Relaxed structures from a DFT study of an O vacancy near the interface of Al2SiO5 on GaN(0001)

They can include metastable forms and reference structures, such as a clean host or a free molecule. Learned potentials proposed many of the starting structures, and made any amorphous part.

A periodic cell (Al30Ga75H4N75O75Si15), relaxed in r2SCAN:
274
Lattice="11.4785 0 0 -0.4415 11.47 0 0.5053 -0.5656 23.5528" pbc="T T T"
N 3.587 0.928 0.027
N 10.272 7.851 0.045
N 0.993 10.14 0.035
N 0.468 1.669 0.057
N 2.694 3.969 0.083
N 8.071 5.557 0.076
N 7.236 8.609 0.061
N 9.381 10.876 0.076
Ga 8.458 0.731 0.498
Ga 5.383 1.499 0.497
Ga 7.57 3.736 0.549
Ga 3.638 7.541 0.534
Ga 10.686 3.011 0.642
Ga 4.505 4.519 0.581
Ga 1.413 5.3 0.623
Ga 9.875 6.008 0.6
Ga 6.693 6.826 0.632
Ga 0.579 8.334 0.644
Ga 5.843 9.841 0.567
Ga 2.818 10.557 0.587
Ga 2.243 2.197 0.686
Ga 8.94 9.087 0.727
Ga -0.331 11.385 0.715
N 8.471 0.691 2.48
N 5.396 1.448 2.478
N 7.597 3.743 2.516
N 3.615 7.564 2.53
N 5.845 9.884 2.531
N 2.292 2.195 2.611
N 10.689 2.983 2.589
N 4.509 4.501 2.551
N 1.425 5.298 2.576
N 9.825 6.042 2.562
N 6.721 6.812 2.585
N 0.56 8.334 2.579
N 8.948 9.103 2.641
N 2.757 10.62 2.551
N -0.345 11.381 2.632
Ga 6.714 0.191 3.169
Ga 3.643 0.926 3.194
Ga 0.528 1.704 3.247
Ga 8.91 2.471 3.172
Ga 5.832 3.231 3.162
Ga 2.749 4 3.192
Ga 11.141 4.771 3.211
Ga 8.047 5.528 3.181
Ga 4.943 6.29 3.173
Ga 1.882 7.065 3.228
Ga 10.275 7.816 3.229
Ga 7.155 8.596 3.205
Ga 4.078 9.342 3.177
Ga 1.003 10.116 3.232
Ga 9.351 10.902 3.225
N 6.72 0.184 5.131
N 8.924 2.465 5.129
N 5.833 3.232 5.122
N 8.049 5.526 5.139
N 4.946 6.292 5.132
N 4.072 9.352 5.142
N 3.631 0.932 5.154
N 0.538 1.697 5.194
N 2.742 3.991 5.152
N 11.143 4.761 5.158
N 1.868 7.065 5.176
N 10.269 7.83 5.176
N 7.157 8.595 5.157
N 0.989 10.121 5.181
N 9.365 10.893 5.17
Ga 11.575 -0.089 5.828
Ga 8.482 0.692 5.793
Ga 5.392 1.456 5.778
Ga 2.311 2.211 5.81
Ga 10.687 2.979 5.786
Ga 7.598 3.738 5.765
Ga 4.51 4.511 5.77
Ga 1.432 5.274 5.794
Ga 9.818 6.038 5.777
Ga 6.708 6.801 5.766
Ga 3.642 7.569 5.796
Ga 0.556 8.343 5.827
Ga 8.926 9.101 5.793
Ga 5.829 9.868 5.789
Ga 2.755 10.62 5.818
N 8.494 0.689 7.742
N 5.381 1.461 7.727
N 10.695 2.977 7.738
N 7.6 3.732 7.719
N 4.502 4.512 7.724
N 1.435 5.276 7.742
N 9.83 6.039 7.72
N 6.703 6.797 7.718
N 3.643 7.564 7.743
N 8.931 9.096 7.745
N 5.826 9.869 7.744
N 11.568 -0.096 7.793
N 2.305 2.204 7.781
N 0.566 8.358 7.782
N 2.747 10.614 7.784
Ga 6.715 0.196 8.347
Ga 8.05 5.533 8.307
Ga 3.639 0.921 8.411
Ga 0.522 1.697 8.394
Ga 8.934 2.473 8.376
Ga 5.82 3.249 8.361
Ga 2.752 4.006 8.392
Ga 11.151 4.76 8.358
Ga 4.942 6.282 8.4
Ga 1.887 7.059 8.393
Ga 10.271 7.826 8.366
Ga 7.157 8.579 8.36
Ga 4.07 9.328 8.427
Ga 9.349 10.87 8.421
Ga 0.99 10.138 8.475
N 8.071 5.544 10.234
N 6.708 0.223 10.273
N 8.945 2.487 10.339
N 5.811 3.265 10.309
N 11.167 4.755 10.309
N 1.892 7.058 10.328
N 10.298 7.815 10.304
N 7.15 8.565 10.299
N 3.636 0.912 10.383
N 0.502 1.691 10.359
N 2.74 4.005 10.362
N 4.935 6.26 10.361
N 4.071 9.298 10.382
N 9.31 10.863 10.396
N 0.98 10.169 10.493
Ga 5.401 1.466 10.935
Ga 2.286 2.204 10.887
Ga 7.595 3.792 10.854
Ga 9.828 6.039 10.851
Ga 6.717 6.777 10.887
Ga 5.847 9.876 10.896
Ga 11.485 -0.066 11.05
Ga 8.439 0.709 10.967
Ga 10.697 3.005 10.977
Ga 4.499 4.507 11.046
Ga 1.432 5.301 10.962
Ga 0.572 8.323 10.951
Ga 8.909 9.027 11.01
Ga 3.636 7.524 11.116
Ga 2.817 10.589 11.124
H 9.049 8.758 12.507
O 6.089 10.289 12.607
O 2.234 2.085 12.748
O 7.571 3.822 12.703
O 9.792 5.679 12.697
O 6.839 6.404 12.675
O 8.348 1.061 12.845
O 5.456 1.808 12.797
O 0.908 8.181 12.766
O 11.085 0.361 12.908
O 11.104 3.155 12.882
O 4.162 4.16 12.916
O 1.19 5.455 12.863
O 3.559 7.089 12.898
O 3.328 10.421 12.889
Al 7.113 2.249 13.414
Al 0.614 1.772 13.515
Al 11.139 4.832 13.483
Al 8.193 5.424 13.507
Al 3.866 2.23 13.605
Al 2.155 6.651 13.804
Al 9.507 0.161 13.898
Si 6.45 10.061 14.123
O 8.142 10.074 14.13
Si 0.54 8.825 14.202
Al 6.345 7.04 14.278
O 1.329 10.212 14.432
Si 2.877 10.786 14.382
Si 4.281 4.756 14.45
O 3.464 0.885 14.643
O 8.118 7.019 14.624
O 10.492 8.871 14.565
O 5.926 8.639 14.659
O 5.565 5.59 14.848
O 8.798 4.464 14.858
Al 8.831 8.602 14.938
O 6.433 -0.266 15.132
O 7.106 2.418 15.082
O 4.084 3.246 15.137
O 2.957 5.511 15.105
O 1.175 7.553 15.095
O 0.796 1.724 15.187
O 11.227 5.251 15.256
O 9.746 0.744 15.471
O 3.544 10.268 15.849
Si 9.801 4.745 16.016
Al 0.115 6.762 16.436
Al 1.054 0.817 16.572
Si 6.671 2.456 16.578
O 8.616 9.035 16.572
Al 5.616 -0.368 16.652
O 5.303 1.538 16.843
Al 3.619 2.404 16.756
O 10.133 3.395 16.876
O 9.716 6.125 16.917
O 0.747 10.568 16.881
Al 9.468 1.262 17.043
O 1.78 3.511 16.976
Al 2.783 5.044 16.968
O 6.611 3.914 17.223
O 2.682 0.976 17.297
O 1.48 6.186 17.422
Al 2.655 10.642 17.395
O 7.765 1.616 17.524
O 11.172 8.124 17.46
Al 0.244 3.234 17.718
O 3.912 6.637 17.699
O 6.513 10.147 17.728
O 4.011 3.897 17.752
O 6.743 6.864 17.776
O 11.325 1.39 17.891
Si 0.392 9.425 17.994
Si 8.118 9.588 17.982
O 9.374 -0.251 18.22
Al 8.468 6.732 18.163
O 2.029 9.068 18.209
O 4.202 10.827 18.223
Si 5.328 6.926 18.544
Al 2.42 7.336 18.452
Al 5.562 4.088 18.598
O 11.337 4.088 19.193
O 8.852 5.324 19.235
Al 5.449 10.091 19.211
O 11.234 10.193 19.227
Al 10.75 0.158 19.256
O 4.963 8.324 19.307
Al 7.539 1.728 19.379
O 9.157 2.551 19.447
O 5.402 5.597 19.547
O 6.201 2.821 19.637
Si 9.764 4.09 19.655
O 7.094 0.081 19.958
O 2.067 6.962 20.054
O 10.68 0.907 20.909
O 5.345 10.042 21.087
O 1.75 -0.366 21.298
O 7.659 1.966 21.344
O 1.417 2.57 21.3
O 10.099 3.822 21.291
O 2.323 4.733 21.305
O 9.38 7.353 21.254
O 6.363 7.498 21.347
O 8.036 9.856 21.346
O 4.608 2.627 21.411
O 0.242 6.021 21.444
O 0.236 8.65 21.445
O 2.928 9.04 21.36
Al 9.43 2.146 21.537
Si 6.242 2.936 21.512
Al 0.451 4.237 21.542
O 6.71 4.478 21.497
Al 5.682 5.875 21.512
Si 2.438 6.359 21.493
O 4.065 6.68 21.495
Al 4.613 8.445 21.509
Si 6.753 10.812 21.478
Al 7.923 8.148 21.732
Al 0.832 0.995 21.755
Al 3.045 3.211 21.79
Si 10.863 7.324 21.837
Si 1.521 9.596 21.811
H 4.043 0.362 22.559
H 8.532 4.997 22.608
H 9.891 10.232 22.61
N 7.179 -0.338 23.256
N 9.464 1.938 23.432
N 6.313 2.695 23.417
N 2.313 6.527 23.36
N 11.691 4.174 23.499
N 5.475 5.719 23.528
N 4.631 8.741 23.487

A periodic cell (Al30Ga75H4N75O75Si15, charge +1, net moment 1 μB), relaxed in r2SCAN:
274
Lattice="11.4785 0 0 -0.4415 11.47 0 0.5053 -0.5656 23.5528" pbc="T T T"
N 3.608 0.919 0.003
N 0.5 1.646 0.049
N 10.283 7.824 0.014
N 7.251 8.597 0.046
N 1.005 10.127 0.001
N 2.72 3.952 0.086
N 8.093 5.533 0.054
N 9.397 10.854 0.061
Ga 8.472 0.686 0.531
Ga 5.408 1.477 0.478
Ga 7.592 3.727 0.575
Ga 4.533 4.507 0.573
Ga 1.438 5.286 0.641
Ga 9.89 5.996 0.607
Ga 6.72 6.813 0.637
Ga 3.657 7.538 0.56
Ga 0.582 8.324 0.628
Ga 5.864 9.829 0.576
Ga 2.819 10.556 0.594
Ga 2.271 2.18 0.697
Ga 10.73 2.982 0.686
Ga 8.961 9.065 0.719
Ga -0.317 11.363 0.714
N 8.48 0.675 2.49
N 5.41 1.442 2.454
N 7.607 3.735 2.52
N 4.527 4.492 2.534
N 3.627 7.559 2.528
N 5.855 9.879 2.525
N 2.764 10.615 2.545
N 2.306 2.186 2.611
N 10.708 2.97 2.609
N 1.439 5.291 2.577
N 9.837 6.031 2.558
N 6.735 6.804 2.578
N 0.569 8.327 2.56
N 8.96 9.092 2.628
N -0.335 11.372 2.624
Ga 6.721 0.184 3.177
Ga 3.659 0.921 3.198
Ga 8.921 2.458 3.184
Ga 5.842 3.22 3.17
Ga 2.766 3.992 3.196
Ga 11.153 4.764 3.225
Ga 8.059 5.521 3.189
Ga 4.956 6.282 3.175
Ga 1.889 7.062 3.228
Ga 10.286 7.809 3.228
Ga 7.167 8.592 3.207
Ga 4.087 9.341 3.185
Ga 1.011 10.107 3.234
Ga 9.364 10.889 3.232
Ga 0.545 1.688 3.264
N 6.722 0.185 5.133
N 8.927 2.462 5.136
N 5.836 3.229 5.125
N 2.748 3.989 5.149
N 8.054 5.524 5.14
N 4.947 6.29 5.128
N 4.075 9.354 5.144
N 3.638 0.933 5.154
N 0.544 1.693 5.203
N 11.147 4.758 5.165
N 1.873 7.065 5.169
N 10.275 7.83 5.171
N 7.159 8.599 5.154
N 0.992 10.122 5.179
N 9.369 10.896 5.171
Ga 11.577 -0.091 5.837
Ga 8.482 0.691 5.801
Ga 5.395 1.454 5.788
Ga 2.316 2.211 5.816
Ga 10.689 2.974 5.795
Ga 7.601 3.735 5.769
Ga 4.512 4.509 5.774
Ga 1.438 5.275 5.79
Ga 9.822 6.041 5.777
Ga 6.711 6.802 5.756
Ga 3.644 7.571 5.794
Ga 0.562 8.345 5.825
Ga 8.93 9.105 5.786
Ga 5.831 9.873 5.795
Ga 2.756 10.624 5.822
N 5.379 1.465 7.741
N 7.596 3.736 7.726
N 4.493 4.516 7.73
N 1.433 5.285 7.738
N 9.827 6.053 7.722
N 6.699 6.806 7.703
N 3.637 7.574 7.744
N 8.928 9.114 7.735
N 11.559 -0.092 7.806
N 8.484 0.696 7.757
N 2.296 2.212 7.789
N 10.686 2.976 7.752
N 0.571 8.369 7.779
N 5.82 9.883 7.755
N 2.74 10.631 7.791
Ga 11.15 4.765 8.339
Ga 8.041 5.542 8.289
Ga 10.27 7.853 8.343
Ga 7.159 8.587 8.336
Ga 6.712 0.207 8.372
Ga 3.633 0.938 8.417
Ga 0.517 1.696 8.403
Ga 8.924 2.476 8.389
Ga 5.815 3.253 8.358
Ga 2.738 4.012 8.394
Ga 4.942 6.292 8.38
Ga 1.881 7.063 8.391
Ga 4.057 9.341 8.42
Ga 9.337 10.881 8.431
Ga 0.986 10.148 8.477
N 8.055 5.562 10.22
N 6.7 0.241 10.325
N 5.799 3.276 10.315
N 11.154 4.766 10.291
N 4.936 6.275 10.345
N 1.88 7.062 10.337
N 10.295 7.865 10.281
N 7.154 8.577 10.268
N 3.627 0.946 10.398
N 0.484 1.686 10.389
N 8.924 2.497 10.377
N 2.711 4.015 10.376
N 4.051 9.321 10.388
N 9.284 10.886 10.421
N 0.972 10.19 10.518
Ga 7.577 3.817 10.838
Ga 9.827 6.082 10.76
Ga 5.842 9.874 10.85
Ga 2.261 2.216 10.905
Ga 6.711 6.806 10.864
Ga 0.568 8.34 10.934
Ga 8.43 0.73 11.025
Ga 5.387 1.491 10.957
Ga 10.69 3.022 10.959
Ga 4.479 4.526 10.998
Ga 1.399 5.31 10.979
Ga 8.894 9.044 11.014
Ga 11.454 -0.067 11.069
Ga 3.638 7.535 11.077
Ga 2.809 10.628 11.115
H 9.032 8.811 12.521
O 9.807 5.854 12.6
O 6.137 10.075 12.59
O 7.523 3.901 12.703
O 6.883 6.514 12.674
O 5.441 1.859 12.848
O 2.196 2.086 12.796
O 0.949 8.22 12.773
O 11.127 3.177 12.855
O 4.134 4.203 12.883
O 1.111 5.491 12.901
O 3.591 7.096 12.868
O 3.359 10.657 12.901
O 10.963 0.358 13.004
O 8.302 1.092 12.989
Al 8.245 5.492 13.403
Al 0.549 1.768 13.513
Al 7.08 2.341 13.457
Al 11.002 4.86 13.472
Al 3.842 2.323 13.589
Al 2.14 6.721 13.711
Al 9.427 0.141 14.018
Si 6.417 10.028 14.121
Si 0.572 8.906 14.186
O 8.12 10.032 14.233
Al 6.379 7.075 14.29
O 9.299 4.371 14.44
Si 4.284 4.841 14.389
O 1.299 10.341 14.373
Si 2.842 10.935 14.376
O 10.531 8.861 14.608
O 8.157 6.977 14.675
O 3.391 1.044 14.76
O 5.593 5.62 14.832
O 5.953 8.648 14.808
O 6.355 -0.178 14.977
Al 8.878 8.551 15.047
O 7.15 2.728 15.128
O 4.126 3.345 15.114
O 2.973 5.585 15.074
O 1.339 7.693 15.078
O 0.48 1.54 15.211
O 11.288 5.398 15.388
O 3.514 10.348 15.804
O 9.263 0.374 15.907
Si 9.882 4.641 15.885
Al 0.426 6.806 16.34
Al 5.539 -0.229 16.525
Al 1.049 0.699 16.558
Al 3.534 2.377 16.618
Si 6.641 2.603 16.599
O 10.247 3.214 16.634
O 1.866 3.465 16.743
O 8.722 9.199 16.671
O 5.292 1.663 16.785
O 9.153 5.635 16.837
Al 2.879 5.047 16.894
O 0.731 10.458 16.852
Si 8.186 10.633 17.025
O 2.66 0.922 17.282
Al 9.534 1.634 17.297
O 6.62 4.084 17.373
O 1.578 6.124 17.444
O 11.169 7.979 17.373
Al 2.654 10.58 17.405
O 6.587 10.561 17.447
O 7.717 1.779 17.511
Al 0.374 3.184 17.564
O 3.934 6.626 17.708
O 6.74 6.816 17.697
O 3.977 3.841 17.754
O 11.439 1.369 17.897
Al 7.806 5.472 17.875
Si 0.334 9.306 17.951
O 4.241 10.84 18.14
O 1.997 9.001 18.209
O 9.344 -0.031 18.289
Si 5.365 6.951 18.492
Al 2.453 7.286 18.506
Al 5.395 4.03 18.748
O 11.323 4.115 18.922
O 9.346 2.366 19.128
O 5.139 8.423 19.099
O 11.096 10.083 19.133
Al 5.554 10.178 19.106
Al 10.795 0.145 19.285
O 8.651 4.893 19.298
Al 7.606 1.727 19.386
O 5.429 5.621 19.529
O 6.234 2.784 19.626
Si 9.855 3.903 19.566
O 7.113 0.084 19.922
O 2.046 6.923 20.092
O 10.714 0.847 20.942
O 5.348 10.046 21.016
O 1.72 -0.421 21.217
O 7.811 2.061 21.236
O 10.235 3.609 21.161
O 9.367 7.34 21.214
O 8.036 9.813 21.241
O 1.462 2.55 21.289
O 2.339 4.73 21.328
O 6.352 7.534 21.327
O 2.946 9.031 21.325
O 4.647 2.727 21.357
O 11.603 5.919 21.391
O 0.262 8.58 21.408
Si 6.765 10.768 21.445
Si 6.299 2.964 21.513
O 6.733 4.508 21.47
Al 5.711 5.903 21.546
Si 2.504 6.351 21.518
O 4.103 6.706 21.455
Al 0.49 4.207 21.621
Al 4.631 8.486 21.571
Al 9.523 2.043 21.684
Al 7.932 8.128 21.726
Al 0.891 0.968 21.758
Al 3.073 3.209 21.805
Si 10.847 7.269 21.799
Si 1.523 9.555 21.781
H 4.057 0.339 22.535
H 8.539 4.983 22.586
H 9.909 10.22 22.594
N 7.21 -0.349 23.204
N 2.332 6.517 23.344
N 6.356 2.673 23.364
N 9.492 1.906 23.509
N 11.708 4.145 23.519
N 5.492 5.718 23.517
N 4.643 8.744 23.493

A periodic cell (Al30Ga75H4N75O75Si15, charge +1, net moment 1 μB), relaxed in r2SCAN:
274
Lattice="11.4785 0 0 -0.4415 11.47 0 0.5053 -0.5656 23.5528" pbc="T T T"
N 3.599 0.9 0.016
N 10.273 7.815 0.026
N 0.992 10.108 0.018
N 0.491 1.63 0.053
N 2.713 3.934 0.093
N 8.087 5.519 0.065
N 7.239 8.575 0.053
N 9.386 10.842 0.072
Ga 8.465 0.678 0.531
Ga 5.397 1.463 0.492
Ga 7.587 3.709 0.569
Ga 4.524 4.484 0.583
Ga 1.429 5.266 0.641
Ga 9.885 5.981 0.605
Ga 6.713 6.794 0.643
Ga 3.647 7.518 0.555
Ga 0.571 8.308 0.639
Ga 5.85 9.808 0.573
Ga 2.815 10.531 0.586
Ga 2.259 2.163 0.696
Ga 10.717 2.966 0.675
Ga 8.948 9.053 0.718
Ga -0.325 11.351 0.716
N 8.477 0.668 2.494
N 5.407 1.434 2.469
N 7.606 3.727 2.522
N 4.524 4.483 2.546
N 3.625 7.55 2.534
N 5.853 9.87 2.528
N 2.763 10.605 2.545
N 2.304 2.177 2.615
N 10.705 2.963 2.607
N 1.438 5.282 2.582
N 9.835 6.025 2.561
N 6.732 6.796 2.587
N 0.566 8.32 2.572
N 8.956 9.086 2.631
N -0.337 11.365 2.63
Ga 6.719 0.175 3.178
Ga 3.655 0.911 3.198
Ga 8.921 2.453 3.18
Ga 5.841 3.215 3.171
Ga 2.763 3.984 3.196
Ga 11.152 4.757 3.219
Ga 8.058 5.514 3.188
Ga 4.953 6.275 3.177
Ga 1.889 7.054 3.229
Ga 10.282 7.804 3.229
Ga 7.165 8.585 3.206
Ga 4.085 9.332 3.182
Ga 1.011 10.101 3.232
Ga 9.361 10.883 3.23
Ga 0.543 1.683 3.26
N 6.726 0.186 5.133
N 8.931 2.465 5.131
N 5.84 3.231 5.125
N 8.056 5.528 5.14
N 4.951 6.293 5.131
N 4.079 9.355 5.142
N 3.642 0.933 5.154
N 0.549 1.696 5.2
N 2.753 3.991 5.15
N 11.152 4.763 5.16
N 1.877 7.068 5.171
N 10.277 7.835 5.172
N 7.162 8.601 5.153
N 0.998 10.124 5.178
N 9.373 10.897 5.169
Ga 11.582 -0.088 5.831
Ga 8.488 0.694 5.797
Ga 5.401 1.457 5.785
Ga 2.322 2.214 5.814
Ga 10.695 2.979 5.787
Ga 7.606 3.74 5.765
Ga 4.517 4.513 5.774
Ga 1.443 5.278 5.789
Ga 9.826 6.044 5.774
Ga 6.714 6.808 5.76
Ga 3.648 7.574 5.798
Ga 0.567 8.347 5.822
Ga 8.931 9.108 5.787
Ga 5.835 9.873 5.794
Ga 2.763 10.624 5.821
N 8.495 0.709 7.746
N 5.391 1.477 7.733
N 10.7 2.991 7.737
N 7.605 3.749 7.717
N 4.506 4.528 7.726
N 1.446 5.296 7.733
N 9.837 6.064 7.714
N 6.708 6.822 7.707
N 3.645 7.585 7.746
N 8.933 9.124 7.734
N 5.831 9.891 7.749
N 11.573 -0.08 7.793
N 2.314 2.225 7.783
N 0.58 8.379 7.773
N 2.755 10.637 7.787
Ga 11.163 4.779 8.336
Ga 8.051 5.555 8.286
Ga 10.278 7.863 8.34
Ga 6.722 0.215 8.365
Ga 3.65 0.944 8.413
Ga 0.532 1.713 8.388
Ga 8.938 2.492 8.377
Ga 5.826 3.266 8.358
Ga 2.752 4.029 8.396
Ga 4.951 6.303 8.386
Ga 1.889 7.075 8.396
Ga 7.165 8.604 8.354
Ga 4.076 9.351 8.431
Ga 9.351 10.896 8.422
Ga 0.998 10.159 8.471
N 8.069 5.583 10.21
N 6.715 0.254 10.302
N 8.946 2.523 10.347
N 5.815 3.296 10.308
N 11.172 4.79 10.278
N 4.946 6.295 10.345
N 1.886 7.083 10.337
N 10.305 7.883 10.271
N 7.162 8.606 10.291
N 3.651 0.952 10.385
N 0.513 1.72 10.353
N 2.732 4.046 10.371
N 4.077 9.336 10.391
N 9.308 10.912 10.397
N 0.989 10.209 10.492
Ga 7.598 3.835 10.836
Ga 9.841 6.099 10.76
Ga 2.295 2.238 10.881
Ga 10.711 3.044 10.948
Ga 6.724 6.822 10.863
Ga 0.573 8.364 10.939
Ga 5.858 9.905 10.909
Ga 11.485 -0.03 11.041
Ga 8.443 0.754 10.993
Ga 5.412 1.505 10.951
Ga 4.5 4.547 11.019
Ga 1.41 5.331 10.996
Ga 8.918 9.074 11.01
Ga 3.643 7.553 11.086
Ga 2.823 10.634 11.117
H 9.089 8.862 12.514
O 9.819 5.867 12.591
O 6.127 10.242 12.636
O 2.262 2.11 12.749
O 7.554 3.918 12.692
O 6.873 6.507 12.662
O 5.482 1.876 12.824
O 11.157 3.212 12.822
O 0.923 8.268 12.766
O 11.072 0.406 12.906
O 8.332 1.123 12.897
O 4.171 4.226 12.898
O 1.113 5.517 12.911
O 3.578 7.114 12.868
O 3.346 10.565 12.895
Al 7.124 2.352 13.448
Al 8.261 5.518 13.407
Al 0.618 1.824 13.479
Al 10.999 4.878 13.497
Al 3.886 2.323 13.59
Al 2.157 6.717 13.752
Al 9.512 0.203 13.919
Si 0.568 8.933 14.193
Si 6.478 10.101 14.163
O 8.17 10.101 14.2
Al 6.393 7.097 14.277
O 9.311 4.389 14.439
Si 4.296 4.846 14.42
O 1.304 10.364 14.392
Si 2.872 10.909 14.378
O 8.172 7.015 14.631
O 10.535 8.876 14.638
O 3.501 1.006 14.703
O 5.597 5.65 14.847
O 5.998 8.682 14.761
Al 8.86 8.617 15.035
O 6.41 -0.177 15.112
O 7.098 2.75 15.117
O 4.112 3.344 15.123
O 2.98 5.598 15.092
O 1.336 7.713 15.077
O 0.778 1.729 15.159
O 11.256 5.446 15.407
O 9.73 0.756 15.508
O 3.508 10.33 15.836
Si 9.854 4.667 15.907
Al 0.39 6.861 16.349
Al 0.982 0.706 16.477
Al 5.523 -0.269 16.613
Al 3.497 2.403 16.64
Si 6.631 2.58 16.6
O 10.201 3.266 16.69
O 8.612 9.121 16.668
O 5.277 1.656 16.836
O 1.839 3.535 16.818
O 9.071 5.675 16.809
O 0.695 10.472 16.841
Al 2.844 5.076 16.944
Al 9.493 1.461 17.027
O 2.603 0.943 17.23
O 6.606 4.066 17.39
O 11.12 8.02 17.396
Al 2.578 10.618 17.399
O 7.738 1.748 17.479
O 1.548 6.191 17.451
Al 0.325 3.172 17.561
O 3.905 6.609 17.737
O 6.404 10.312 17.666
O 11.384 1.36 17.833
O 3.969 3.844 17.763
Al 7.776 5.459 17.897
O 6.698 6.824 17.878
Si 8.013 9.919 17.879
Si 0.281 9.354 17.969
O 9.291 -0.097 18.181
O 1.939 9.038 18.242
O 4.119 10.864 18.22
Al 2.429 7.334 18.523
Si 5.282 6.902 18.612
Al 5.381 3.98 18.76
O 11.327 4.036 18.994
O 11.046 10.163 19.135
Al 10.708 0.237 19.227
Al 5.372 10.124 19.205
O 9.346 2.253 19.27
O 8.645 4.809 19.273
O 4.918 8.339 19.29
Al 7.61 1.679 19.372
O 6.243 2.748 19.635
Si 9.839 3.821 19.586
O 5.338 5.545 19.601
O 7.081 0.07 19.974
O 2.052 6.911 20.102
O 10.712 0.818 20.96
O 5.317 10.033 21.081
O 1.75 -0.431 21.246
O 10.209 3.616 21.206
O 9.361 7.306 21.228
O 7.772 2.016 21.286
O 1.455 2.525 21.302
O 2.323 4.706 21.34
O 6.346 7.481 21.331
O 8.019 9.797 21.305
O 4.644 2.705 21.369
O 11.64 5.926 21.425
O 0.238 8.585 21.415
O 2.928 8.992 21.358
Si 6.301 2.93 21.517
O 6.737 4.475 21.495
Si 2.47 6.327 21.532
O 4.08 6.659 21.516
Al 4.614 8.43 21.536
Si 6.748 10.757 21.473
Al 0.476 4.186 21.607
Al 5.69 5.852 21.567
Al 9.504 2.021 21.655
Al 7.919 8.098 21.725
Al 0.878 0.941 21.752
Al 3.065 3.188 21.806
Si 10.843 7.262 21.809
Si 1.512 9.54 21.795
H 4.051 0.324 22.549
H 8.532 4.965 22.598
H 9.897 10.211 22.604
N 7.196 -0.368 23.24
N 6.342 2.656 23.39
N 2.315 6.496 23.37
N 9.483 1.889 23.501
N 11.701 4.13 23.524
N 5.487 5.692 23.542
N 4.635 8.717 23.492
